Calculated properties

ZnO (P63mc) with Zr on 2.78% of the Zn sites (1.2×10²¹ cm⁻³), periodic array of neutral dopants, at the undoped r2SCAN lattice, no spin-orbit coupling
functional: TASK on r2SCAN geometries
remark: not checked against measurements
band velocity at the Fermi surface normalized to the undoped band's (corrected for the dopant array's band folding): 0.98
Bloch character of the unfolded band at the Fermi energy: 96 %
contribution of zirconium orbitals to the band on the Fermi surface (FS): 1.3 %
host band weight on the substitution site before doping (at the Fermi surface): 1.2 %

β-Ga$_2$O$_3$:Se (C2/m) with [Se] = 1.6×10²¹ cm⁻³ (2.78% of the O sites), periodic array of neutral dopants, site beside 3 Ga (1 of them tetrahedral), at the undoped r2SCAN lattice, no spin-orbit coupling
functional: LAK on r2SCAN geometries
remark: not checked against measurements
zone-folding-corrected conduction-band group velocity relative to the undoped band's, at the Fermi level that one electron per dopant would give: 1.01
Bloch character of the unfolded conduction band at the filling level for one electron per dopant atom: 94 %
Se-projected weight of the conduction band at the E$_F$ expected for one electron per dopant: 1.8 %
projected weight of the undoped conduction band on the atom to be replaced, at the level one electron per dopant would reach: 1.4 %

Hf-doped β-Ga$_2$O$_3$ (C2/m, 1.67% of Ga sites substituted, 6.3×10²⁰ cm⁻³), neutral impurity under periodic boundary conditions, site surrounded by 6 O, cell held at the undoped r2SCAN lattice, without spin-orbit coupling
functional: DFT-r2SCAN
remark: not checked against measurements
band velocity at the Fermi surface normalized to the undoped band's (corrected for the dopant array's band folding): 0.99
Bloch character of the unfolded band at the Fermi energy: 99 %
contribution of hafnium orbitals to the band on the Fermi surface (FS): 0.4 %
host band weight on the substitution site before doping (at the Fermi surface): 0.9 %

Be-doped GaAs (F-43m, 6.9×10²⁰ cm⁻³, 3.12% of Ga sites substituted), neutral dopants in a periodic supercell, undoped r2SCAN lattice parameters, without SOC
functional: TASK on r2SCAN geometries
remark: not checked against measurements
band velocity at the Fermi surface normalized to the undoped band's (corrected for the dopant array's band folding): 0.99
Bloch character of the unfolded band at the Fermi energy: 99 %
contribution of beryllium orbitals to the band on the Fermi surface (FS): 0.6 %
host band weight on the substitution site before doping (at the Fermi surface): 0.8 %

β-Ga2O3 (C2/m) with In on 1.67% of the Ga sites (6.3×10²⁰ cm⁻³), periodic array of neutral dopants, site beside 6 O, at the undoped r2SCAN lattice, no spin-orbit coupling
functional: DFT-r2SCAN
remark: not checked against measurements
zone-folding-corrected conduction-band group velocity relative to the undoped band's, at the Fermi level that one electron per dopant would give: 1
Bloch character of the unfolded conduction band at the filling level for one electron per dopant atom: 100 %
In-projected weight of the conduction band at the E$_F$ expected for one electron per dopant: 1.5 %
projected weight of the undoped conduction band on the atom to be replaced, at the level one electron per dopant would reach: 0.9 %

SiGe (F-43m) with In on 3.7% of the Ge sites (8.7×10²⁰ cm⁻³), ordered alloy, periodic array of neutral dopants, at the undoped r2SCAN lattice, no spin-orbit coupling
functional: LAK on r2SCAN geometries
remark: not checked against measurements
band velocity at the Fermi surface normalized to the undoped band's (corrected for the dopant array's band folding): 0.97
Bloch character of the unfolded band at the Fermi energy: 76 %
contribution of indium orbitals to the band on the Fermi surface (FS): 10 %
host band weight on the substitution site before doping (at the Fermi surface): 2.2 %

InGaZnO4 (R3m) with Ge on 6.25% of the In sites (7.7×10²⁰ cm⁻³), crystal with Ga and Zn in separate layers, periodic array of neutral dopants, at the undoped r2SCAN lattice, no spin-orbit coupling
functional: DFT-r2SCAN
remark: not checked against measurements
band velocity at the Fermi surface normalized to the undoped band's (corrected for the dopant array's band folding): 0.99
Bloch character of the unfolded band at the Fermi energy: 97 %
contribution of germanium orbitals to the band on the Fermi surface (FS): 2.5 %
host band weight on the substitution site before doping (at the Fermi surface): 1.8 %

InGaZnO$_4$:Sb (R3m) at a doping concentration of 7.7×10²⁰ cm⁻³ (6.25% of Zn replaced), Ga/Zn layer-ordered crystal, periodic neutral dopants on C$_s$ sites, pristine r2SCAN cell, no SOC
functional: LAK on r2SCAN geometries
remark: not checked against measurements
band velocity at the Fermi surface normalized to the undoped band's (corrected for the dopant array's band folding): 0.87
Bloch character of the unfolded band at the Fermi energy: 88 %
contribution of antimony orbitals to the band on the Fermi surface (FS): 2.4 %
host band weight on the substitution site before doping (at the Fermi surface): 0.5 %

F-43m InAs with [Cd_In] = 1.1×10²¹ cm⁻³ (6.25% of In sites), non-SOC calculation, ordered array of charge-neutral dopants, undoped r2SCAN+rVV10 cell parameters
functional: LAK on r2SCAN geometries
remark: not checked against measurements
band velocity at the Fermi surface normalized to the undoped band's (corrected for the dopant array's band folding): 0.99
Bloch character of the unfolded band at the Fermi energy: 86 %
contribution of cadmium orbitals to the band on the Fermi surface (FS): 4.7 %
host band weight on the substitution site before doping (at the Fermi surface): 1.7 %

Si-doped GaN (P63mc, 2.08% of N sites substituted, 9.2×10²⁰ cm⁻³), neutral dopants in a periodic supercell, undoped r2SCAN lattice parameters, without SOC
functional: DFT-r2SCAN
remark: not checked against measurements
band velocity relative to the undoped band's (corrected for the array's band folding, valence band, at the level that one hole per dopant would reach): 0.92
percentage of spectral weight left in the unfolded valence band at the level reached if each dopant contributed one hole: 73 %
share of the band on Si (valence band, at the level that one hole per dopant would reach): 0.6 %
share of the band on the replaced atom before doping (valence band, at the level that one hole per dopant would reach): 1.6 %

Si-doped GaAs (F-43m, 6.9×10²⁰ cm⁻³, 3.12% of As sites substituted), neutral dopants in a periodic supercell, undoped r2SCAN lattice parameters, without SOC
functional: LAK on r2SCAN geometries
remark: not checked against measurements
band velocity at the Fermi surface normalized to the undoped band's (corrected for the dopant array's band folding): 1
Bloch character of the unfolded band at the Fermi energy: 92 %
contribution of silicon orbitals to the band on the Fermi surface (FS): 4.5 %
host band weight on the substitution site before doping (at the Fermi surface): 2.2 %

InGaZnO$_4$:Be (R3m) at a doping concentration of 7.7×10²⁰ cm⁻³ (6.25% of Zn replaced), layered Ga/Zn ordering, periodically repeated neutral impurities, r2SCAN lattice of the pure host crystal, spin-orbit coupling not included
functional: DFT-r2SCAN
remark: not checked against measurements
zone-folding-corrected conduction-band group velocity relative to the undoped band's, at the Fermi level that one electron per dopant would give: 0.99
Bloch character of the unfolded conduction band at the filling level for one electron per dopant atom: 99 %
Be-projected weight of the conduction band at the E$_F$ expected for one electron per dopant: 0.2 %
projected weight of the undoped conduction band on the atom to be replaced, at the level one electron per dopant would reach: 0.5 %

F-43m InP with [S_P] = 1.2×10²¹ cm⁻³ (6.25% of P sites), non-SOC calculation, ordered array of charge-neutral dopants, undoped r2SCAN+rVV10 cell parameters
functional: LAK on r2SCAN geometries
remark: not checked against measurements; the band is ill-defined at some k-points
band velocity at the Fermi surface normalized to the undoped band's (corrected for the dopant array's band folding): 0.97
Bloch character of the unfolded band at the Fermi energy: 72 %
contribution of sulfur orbitals to the band on the Fermi surface (FS): 6.3 %
host band weight on the substitution site before doping (at the Fermi surface): 2.6 %

ZnO (space group P63mc) doped with 1.2×10²¹ cm⁻³ Nb (2.78% of the Zn sublattice), periodic array of neutral dopants, at the undoped r2SCAN lattice, site symmetry m, no spin-orbit coupling
functional: HSE06 on r2SCAN geometries
remark: not checked against measurements; another form is close in energy, and other methods may prefer it
band velocity at the Fermi surface normalized to the undoped band's (corrected for the dopant array's band folding): 1.01
Bloch character of the unfolded band at the Fermi energy: 96 %
contribution of niobium orbitals to the band on the Fermi surface (FS): 1.7 %
host band weight on the substitution site before doping (at the Fermi surface): 1.3 %

InGaZnO$_4$:Ca (R3m) at a doping concentration of 7.7×10²⁰ cm⁻³ (6.25% of Zn replaced), layered Ga/Zn ordering, periodically repeated neutral impurities, r2SCAN lattice of the pure host crystal, spin-orbit coupling not included
functional: TASK on r2SCAN geometries
remark: not checked against measurements
zone-folding-corrected conduction-band group velocity relative to the undoped band's, at the Fermi level that one electron per dopant would give: 0.99
Bloch character of the unfolded conduction band at the filling level for one electron per dopant atom: 98 %
Ca-projected weight of the conduction band at the E$_F$ expected for one electron per dopant: 0.1 %
projected weight of the undoped conduction band on the atom to be replaced, at the level one electron per dopant would reach: 0.5 %

3C-SiC (F-43m) with Al on 6.25% of the Si sites (3.0×10²¹ cm⁻³), periodic array of neutral dopants, at the undoped r2SCAN lattice, no spin-orbit coupling
functional: DFT-r2SCAN
remark: not checked against measurements
band velocity at the Fermi surface normalized to the undoped band's (corrected for the dopant array's band folding): 0.94
Bloch character of the unfolded band at the Fermi energy: 79 %
contribution of aluminum orbitals to the band on the Fermi surface (FS): 4.2 %
host band weight on the substitution site before doping (at the Fermi surface): 1.7 %

C-doped InAs (F-43m, 5.6×10²⁰ cm⁻³, 3.12% of As sites substituted), non-SOC calculation, ordered array of charge-neutral dopants, undoped r2SCAN+rVV10 cell parameters
functional: LAK on r2SCAN geometries
remark: not checked against measurements
band velocity at the Fermi surface normalized to the undoped band's (corrected for the dopant array's band folding): 0.97
Bloch character of the unfolded band at the Fermi energy: 97 %
contribution of carbon orbitals to the band on the Fermi surface (FS): 1.9 %
host band weight on the substitution site before doping (at the Fermi surface): 2.3 %

GaN (space group P63mc) doped with 1.2×10²¹ cm⁻³ O (2.78% of the N sublattice), neutral dopants in a periodic supercell, undoped r2SCAN lattice parameters, without SOC
functional: DFT-r2SCAN
remark: not checked against measurements
band velocity at the Fermi surface normalized to the undoped band's (corrected for the dopant array's band folding): 0.99
Bloch character of the unfolded band at the Fermi energy: 87 %
contribution of oxygen orbitals to the band on the Fermi surface (FS): 4.0 %
host band weight on the substitution site before doping (at the Fermi surface): 1.8 %

As-substituted 3C-SiC (F-43m) at a doping level of 1.8×10²¹ atoms/cm³ (3.7% of C lattice positions), neutral dopants in a periodic supercell, undoped r2SCAN lattice parameters, without SOC
functional: TASK on r2SCAN geometries
remark: not checked against measurements
band velocity at the Fermi surface normalized to the undoped band's (corrected for the dopant array's band folding): 1
Bloch character of the unfolded band at the Fermi energy: 91 %
contribution of arsenic orbitals to the band on the Fermi surface (FS): 3.1 %
host band weight on the substitution site before doping (at the Fermi surface): 1.1 %

InP (F-43m) with C on 3.12% of the P sites (6.1×10²⁰ cm⁻³), periodic array of neutral dopants, at the undoped r2SCAN+rVV10 lattice, no spin-orbit coupling
functional: TASK on r2SCAN geometries
remark: not checked against measurements
band velocity at the Fermi surface normalized to the undoped band's (corrected for the dopant array's band folding): 0.98
Bloch character of the unfolded band at the Fermi energy: 98 %
contribution of carbon orbitals to the band on the Fermi surface (FS): 3.0 %
host band weight on the substitution site before doping (at the Fermi surface): 2.3 %

Si$_3$Ge (P-4m2) at a substitutional Sn doping level of 1.5×10²¹/cm³ (4.17% of Si positions), ordered alloy, periodic array of neutral dopants, site beside 2 Si and 2 Ge, at the undoped r2SCAN lattice, site symmetry mm2, no spin-orbit coupling
functional: DFT-r2SCAN
remark: not checked against measurements; another form is close in energy, and other methods may prefer it
zone-folding-corrected conduction-band group velocity relative to the undoped band's, at the Fermi level that one electron per dopant would give: 1
Bloch character of the unfolded conduction band at the filling level for one electron per dopant atom: 97 %
Sn-projected weight of the conduction band at the E$_F$ expected for one electron per dopant: 4.0 %
projected weight of the undoped conduction band on the atom to be replaced, at the level one electron per dopant would reach: 3.0 %

InGaZnO4 (R3m) with Ge on 6.25% of the Zn sites (7.7×10²⁰ cm⁻³), crystal with Ga and Zn in separate layers, periodic array of neutral dopants, at the undoped r2SCAN lattice, no spin-orbit coupling
functional: TASK on r2SCAN geometries
remark: not checked against measurements
band velocity at the Fermi surface normalized to the undoped band's (corrected for the dopant array's band folding): 1.01
Bloch character of the unfolded band at the Fermi energy: 95 %
contribution of germanium orbitals to the band on the Fermi surface (FS): 1.4 %
host band weight on the substitution site before doping (at the Fermi surface): 0.5 %

Ge-substituted 3C-SiC (F-43m) at a doping level of 1.5×10²¹ atoms/cm³ (3.12% of Si lattice positions), neutral dopants in a periodic supercell, undoped r2SCAN lattice parameters, without SOC
functional: HSE06 on r2SCAN geometries
remark: not checked against measurements
zone-folding-corrected conduction-band group velocity relative to the undoped band's, at the Fermi level that one electron per dopant would give: 1
Bloch character of the unfolded conduction band at the filling level for one electron per dopant atom: 99 %
Ge-projected weight of the conduction band at the E$_F$ expected for one electron per dopant: 2.3 %
projected weight of the undoped conduction band on the atom to be replaced, at the level one electron per dopant would reach: 2.2 %

Si3Ge (P-4m2) with As on 12.5% of the Ge sites (1.5×10²¹ cm⁻³), ordered alloy, periodic array of neutral dopants, at the undoped r2SCAN lattice, no spin-orbit coupling
functional: LAK on r2SCAN geometries
remark: not checked against measurements
band velocity at the Fermi surface normalized to the undoped band's (corrected for the dopant array's band folding): 1
Bloch character of the unfolded band at the Fermi energy: 93 %
contribution of arsenic orbitals to the band on the Fermi surface (FS): 8.3 %
host band weight on the substitution site before doping (at the Fermi surface): 4.4 %

ZnO (space group P63mc) doped with 1.2×10²¹ cm⁻³ Al (2.78% of the Zn sublattice), neutral dopants in a periodic supercell, undoped r2SCAN lattice parameters, without SOC
functional: HSE06 on r2SCAN geometries
remark: not checked against measurements
band velocity at the Fermi surface normalized to the undoped band's (corrected for the dopant array's band folding): 1.02
Bloch character of the unfolded band at the Fermi energy: 99 %
contribution of aluminum orbitals to the band on the Fermi surface (FS): 0.7 %
host band weight on the substitution site before doping (at the Fermi surface): 1.3 %

P-doped SiGe (F-43m, 3.7×10²⁰ cm⁻³, 1.56% of Si sites substituted), ordered alloy phase, periodic dopants in the neutral charge state, undoped r2SCAN lattice vectors, spin-orbit effects omitted
functional: HSE06 on r2SCAN geometries
remark: not checked against measurements
band velocity at the Fermi surface normalized to the undoped band's (corrected for the dopant array's band folding): 0.97
Bloch character of the unfolded band at the Fermi energy: 85 %
contribution of phosphorus orbitals to the band on the Fermi surface (FS): 5.4 %
host band weight on the substitution site before doping (at the Fermi surface): 0.7 %

β-Ga2O3 (C2/m) with Hf on 2.5% of the Ga sites (9.5×10²⁰ cm⁻³), periodic array of neutral dopants, site beside 6 O, at the undoped r2SCAN lattice, no spin-orbit coupling
functional: TASK on r2SCAN geometries
remark: not checked against measurements
band velocity at the Fermi surface normalized to the undoped band's (corrected for the dopant array's band folding): 0.99
Bloch character of the unfolded band at the Fermi energy: 98 %
contribution of hafnium orbitals to the band on the Fermi surface (FS): 0.8 %
host band weight on the substitution site before doping (at the Fermi surface): 1.3 %

S-doped GaAs (F-43m, 6.9×10²⁰ cm⁻³, 3.12% of As sites substituted), neutral dopants in a periodic supercell, undoped r2SCAN lattice parameters, without SOC
functional: DFT-r2SCAN
remark: not checked against measurements
band velocity at the Fermi surface normalized to the undoped band's (corrected for the dopant array's band folding): 0.94
Bloch character of the unfolded band at the Fermi energy: 76 %
contribution of sulfur orbitals to the band on the Fermi surface (FS): 5.2 %
host band weight on the substitution site before doping (at the Fermi surface): 1.2 %

InGaZnO$_4$:Mg (R3m, 11.1% substitution on the Zn site, [Mg] = 1.4×10²¹ cm⁻³), layered Ga/Zn ordering, periodically repeated neutral impurities, r2SCAN lattice of the pure host crystal, spin-orbit coupling not included
functional: TASK on r2SCAN geometries
remark: not checked against measurements
zone-folding-corrected conduction-band group velocity relative to the undoped band's, at the Fermi level that one electron per dopant would give: 0.99
Bloch character of the unfolded conduction band at the filling level for one electron per dopant atom: 99 %
Mg-projected weight of the conduction band at the E$_F$ expected for one electron per dopant: 0.2 %
projected weight of the undoped conduction band on the atom to be replaced, at the level one electron per dopant would reach: 0.8 %

Ge-doped GaAs (F-43m, 6.9×10²⁰ cm⁻³, 3.12% of As sites substituted), neutral dopants in a periodic supercell, undoped r2SCAN lattice parameters, without SOC
functional: HSE06 on r2SCAN geometries
remark: not checked against measurements
band velocity at the Fermi surface normalized to the undoped band's (corrected for the dopant array's band folding): 1.02
Bloch character of the unfolded band at the Fermi energy: 88 %
contribution of germanium orbitals to the band on the Fermi surface (FS): 7.2 %
host band weight on the substitution site before doping (at the Fermi surface): 2.3 %

GaAs (F-43m) with Te on 1.56% of the As sites (3.4×10²⁰ cm⁻³), periodic array of neutral dopants, at the undoped r2SCAN lattice, no spin-orbit coupling
functional: DFT-r2SCAN
remark: not checked against measurements
band velocity at the Fermi surface normalized to the undoped band's (corrected for the dopant array's band folding): 1
Bloch character of the unfolded band at the Fermi energy: 99 %
contribution of tellurium orbitals to the band on the Fermi surface (FS): 1.0 %
host band weight on the substitution site before doping (at the Fermi surface): 0.6 %

Si$_3$Ge in the P-4m2 structure with 6.25% substitution of Ge by Ga (7.5×10²⁰ cm⁻³), ordered alloy phase, periodic dopants in the neutral charge state, undoped r2SCAN lattice vectors, spin-orbit effects omitted
functional: TASK on r2SCAN geometries
remark: not checked against measurements
band velocity at the Fermi surface normalized to the undoped band's (corrected for the dopant array's band folding): 0.99
Bloch character of the unfolded band at the Fermi energy: 94 %
contribution of gallium orbitals to the band on the Fermi surface (FS): 4.9 %
host band weight on the substitution site before doping (at the Fermi surface): 2.2 %